HISS predicts that a Si dangling bond (backed by two C and one N) with Sb in place of the Si near the interface of nitrided SiO2 on 4H-SiC(11-20) (0.7 Å into the 4H-SiC from interface 1) (remark: one site in one model; one charge is only metastable; its depth differs with its charge; the same calculation in HSE06 missed its lab check) has an ε(-1/-2) − E_VBM, 4H-SiC of 4.42 eV.